crystal & space group & functional & remark & top zone-centre optical mode [cm^-1] \\
\hline
tetragonal Hf-Ag compound HfAg5 & P4/mmm & HISS & without LO-TO splitting & 156 \\